According to r²SCAN, EuRuTeO6 in P-31c has a DOS at E$_F$ with SOC of 0.53 per eV per atom.
At the r2SCAN+rVV10 level, C14H16N6O2 in Cc shows an energy above the ground-state hull of 278 meV atom⁻¹, an energy of cohesion of 4.79 eV atom⁻¹ and a volumetric mass density of 1.41 g/cm^3.